- Na$_{2}$RbS$_{3}$ (space group Amm2): PBE hole effective mass (harmonic mean over directions) 1.946 m_e
- KLaZr$_{2}$O$_{6}$ (space group I$\bar{4}$2m), biaxial ε$_{∥}$ = +1.2%, (001) plane: r²SCAN (001) out-of-plane strain -0.747 %
- ordered Hf$_{0.5}$Zr$_{0.5}$N (space group C2/m), ε_[100] = +2%, uniaxial: PBE longest N–neighbour distance in the first coordination sphere 2.327 Å, mean transverse strain ε$_{trans}$ -0.563 %
- Cd$_{3}$Se$_{2}$Te (space group Cmc2$_{1}$), ε_[100] = -2.4%, uniaxial: PBEsol min. optical phonon freq. at Γ (imag. as negative) 29.82 cm^-1